Computed values

Compound & Case & Theory & Remark & Result \\
\hline
gas-phase dissociation Te(OH)(OiPr)⁻ → Te(OiPr)⁻ + OH & - & ωB97M-V//ωB97X-D3(BJ) & not checked against measurements & dissociation energy at 0 K 2.05 eV \\
clean Si-Co-Si trilayer-terminated CoSi2(111) & C atom (bonded to 3 H and C; one of 3 alike) of intact adsorbed tBuNH2, at a coverage of 0.91/nm² & RPBE ΔSCF on r2SCAN+rVV10 geometries & its lab check passed, but had no case like this; the hole is probably overscreened in this small cell & core-level C 1s binding energy (from the Fermi level, calibrated to one measured line) 285.06 eV \\
Si DB (SiO2≡Si•) near the SiO2/strained Si0.75Ge0.25(110) interface (Si0.75Ge0.25 lattice-matched to Si) & 1.4 Å into the amorphous SiO2 from interface 1, total charge 0, reaction: Si• + NH3 → Si-NH2 + H & RPBE & one path at one site in one model; the released atom ends up bonded, not free; an end point may not be fully relaxed; the path dips below its end; not checked against measurements & energy of the final state relative to the neutral dangling bond alone and NH3 in the gas 0.61 eV \\
amorphous SiO2 with 4.1 OH per nm² & reaction [C5H13O2Si]* + Ru(tmm)(CO)3 → [C5H13O2Si]Ru(tmm)(CO)2* + CO (Ru(tmm)(CO)3 = tricarbonyl(trimethylenemethane)ruthenium) at a full inhibitor layer of trimethoxy(propyl)silane (bound by Si(nPr)(OMe)3 + H* → SiC5H13O2* + CH4O; 2.8 per nm²), 1.45 nm² cell & rev-vdW-DF2//r2SCAN+rVV10 & not checked against measurements; an unconfirmed saddle; one patch of a glass that a learned potential made; the slab has a lower form & transition-state energy (relative to the separated reactants) 1.37 eV; activation barrier (from the adsorbed state) 1.77 eV \\
OH⁻-induced rupture of the Si–F bond of Si(OH)3-F in aqueous media & 3 additional explicit water molecules, 1 M etchant, associative mechanism & LC-ωPBE-D3(BJ)/SMD//B3LYP-D4 & this method missed its lab check; the change with temperature is unreliable & log10 of the Eyring rate per bond in s⁻¹ (80 °C, 1 mol/L of etchant) 5.6 \\
product-side complex on the gas-phase ligand-exchange pathway from WOF4 + AlH3 to WH(O)F3 + AlH2F & multiplicity = 1 & ωB97X-D3(BJ) (ωB97X-V for some structures) & - & entropy at 298 K and 1 bar relative to the separated reactants -140.9 J/(mol K) \\
the third transition state in the aqueous cleavage of the Si-N bond of Si(OH)-NH at a corner of the cage Si4(NH)6, whose other corners bear H (a cluster model of silicon nitride) by F⁻ & 3 further explicit waters, etchant at 1 mol/L, associative path; at this point: Si-N breaks & ωB97M-V/SMD//B3LYP-D4 & - & Si-N Wiberg bond order (bond to the leaving group) 0.23; intrinsic atomic orbital charge on the central Si 1.83 e; intrinsic atomic orbital charge on the leaving N -1.00 e \\
β-silicon nitride & Hf_Si, total spin moment of 1 μB in the -1 charge state and 0 μB in the -2 charge state & r2SCAN + one-dimensional multiphonon theory with HSE06 coupling & such values missed their lab check badly, and real capture can be far faster & direct multiphonon capture cross-section at 300 K (electron capture at charge -1) 2.9e-18 cm² \\